First-principles data

- CrW3CN3 (P3m1, no. 156), neutral H interstitial, 32-atom cell, μi = μi(pure element): DFT-PBEsol energy of formation 0.90 eV
- Al3Zn4CuLa2 (P-4m2, no. 115), neutral La-on-Zn antisite defect (site 3 of 3), 30-atom cell, μi = μi(pure element): MACE-MPA-0 (machine-learned potential) energy of formation 1.25 eV
- MoSc2MgO6 (R3, no. 146), neutral Sc self-interstitial, 40-atom cell, μi = μi(pure element): TM (remark: doubtful: it includes the strain energy of another functional's geometry) energy of formation -1.01 eV
- YZr5N6 (C2/m), neutral Zr vacancy (site 2 of 3), 36-atom cell, from the pure elements: DFT-PBEsol energy of formation 3.59 eV